Compound; Space group; Method; Result
LaMgAg2Al2; P-3m1; r2SCAN; "reflectance (λ = 450 nm) 54 %; reflectance (λ = 550 nm) 52 %; reflectance (λ = 633 nm) 47 %; reflectance (λ = 650 nm) 47 %"
cubic RuCo7; #225; r2SCAN; "reflectance (λ = 450 nm) 59 %; reflectance (λ = 550 nm) 64 %; reflectance (λ = 633 nm) 64 %; reflectance (λ = 650 nm) 65 %"
tetragonal Bi2ZnCa; #129; r2SCAN+rVV10; "volume-normalized absorption cross section of a small nanosphere in water (400–700 nm) 8.7 μm²/μm³; volume-normalized absorption cross section of a small nanosphere in water (700–1350 nm) 7.7 μm²/μm³"
La2Au4InSi3; P-4m2; r2SCAN; resistivity × MFP, worst axis 30.5 ×10⁻¹⁶ Ω m²
TlNb(PO4)2; C2/m; HSE06; "theoretical smallest direct band-gap energy Eg,dir 3.80 eV; bandgap calculated with spin–orbit coupling (SOC) 3.74 eV; theoretical smallest same-k valence-to-conduction gap with SOC 3.80 eV"
tetragonal ZnIr3Cr2; #123; r2SCAN; "mean Bader effective charge QB of Cr 1.01 e; mean Bader effective charge QB of Ir -0.84 e; mean Bader effective charge QB of Zn 0.50 e"
monoclinic ordered Zr0.5Ti0.5Pd; #11; r2SCAN; cell volume per atom 17.0 Å³/atom
tetragonal Au3CuY2Ge4; #115; r2SCAN; "interband ε2 at 3 eV 13; interband ε2 at 5 eV 8.0"
tetragonal cobalt(III) phosphate; #82; r2SCAN+U; "occupation n_3d per Co atom 6.8; centroid of the occupied Co 3d PDOS (E_VBM = 0) -4.31 eV; occupation n_3p per P atom 1.0; centroid of the occupied P 3p PDOS (E_VBM = 0) -5.05 eV; occupation n_2p per O atom 5.0; centroid of the occupied O 2p PDOS (E_VBM = 0) -2.86 eV"
hexagonal Al2PtPdZr2; #187; r2SCAN; "interband ε2 at 3 eV 11; interband ε2 at 5 eV 8.4"
triclinic CsH3P2O7·H2O; #2; r2SCAN; "conduction-band effective mass at 6° from [110] 0.50 m₀; me* perpendicular to that axis 0.52 m₀"
monoclinic C14H24Si2; #12; r2SCAN+rVV10; "DOS effective mass md* of the conduction band 6.5 m₀; CB effective density of states at 300 K 4.1e+20 per cm³; energy difference between the first and second conduction bands 0.14 eV; effective mass of holes 3.5 m₀; density of states effective mass of holes 6.8 m₀; 300 K effective density of valence-band states NV 4.5e+20 per cm³"